Simulation summary

Formula; Space group; System; Method; Remark; Result
orthorhombic HfSnO4; Cmmm, #65; uniaxial [100] strain of +2.4%; PBEsol; -; "energy relative to the unstrained cell 6.927 meV/atom; uniaxial stress, positive in tension 7.706 GPa"
tetragonal TiAl (titanium aluminide); P4/nmm, #129; uniaxial [100] strain of -1.5%; MEAM (force field); -; "energy relative to the unstrained cell 1.719 meV/atom; uniaxial stress, positive in tension -2.229 GPa"
tetragonal BaFCl; P4/nmm, #129; (001)-plane biaxial strain: +0.75%; MACE-MPA-0+D3(BJ) (machine-learned potential); -; "energy relative to the unstrained cell 0.483 meV/atom; mean in-plane stress, positive in tension 0.429 GPa"
hexagonal CoPtCu6; P-6m2, #187; +1.5% biaxial (0001) strain at constant perpendicular cell length; MACE-MPA-0 (machine-learned potential); -; "energy relative to the unstrained cell 5.803 meV/atom; mean in-plane stress, positive in tension 4.754 GPa"
WMoTe4; -; freestanding sheet, both in-plane lattice constants changed by +1.6%; PBE; -; "energy relative to the unstrained cell 5.781 meV/atom; mean in-plane stress, positive in tension 1.560 N/m"
rhombohedral Ba2OS; R-3m, #166; (0001)-plane biaxial strain: +1%; LDA; -; "energy relative to the unstrained cell 1.412 meV/atom; mean in-plane stress, positive in tension 0.976 GPa"
rhombohedral In3GaO6; R3, #146; (11-20)-plane biaxial strain: -1.2%; PET-MAD-S 1.6 (machine-learned potential); -; "energy relative to the unstrained cell 3.146 meV/atom; mean in-plane stress, positive in tension -3.547 GPa"
grattarolaite (Fe3PO7); R3m; +2.4% biaxial strain in the (0001) plane, other dimensions held; PET-OMat-S (machine-learned potential); not the ground state; "energy relative to the unstrained cell 11.53 meV/atom; mean in-plane stress, positive in tension 6.130 GPa"